Simulation summary

With r2SCAN, we obtain for Sc2NbVO8 (Amm2) an E_form of -3.21 eV/atom.